Q: What does SevenNet-0 (machine-learned potential) give for Al1 As1 B1 Sb1 in #160 (remark: doubtful: it relaxed to a cell whose proportions differ from the given one's by over 8%)?
A: The volume per atom is 20.2 Å^3/atom.